Formula	System	Functional	Remark	Volume per cation site (at the transition state) [Å³]	Calculated band gap (at the transition state) [eV]
vacancy-compensated Ga-doped Pca2₁ Hf0.5Zr0.5O2, Ga on 6.25% of cation sites and vacancies on 1.56% of O sites	+1% biaxially strained (001) film, disorder represented by a single Hf15Zr15Ga2O63 SQS, concerted polarization flip along the tetragonal pathway	r2SCAN+rVV10	the tetragonal structure is distorted	33.95	4.04